Calculated properties

FePtNi$_6$ (#123) by EAM (force field) (remark: without LO-TO splitting) → ω$_{max}$(Γ) 308 cm-1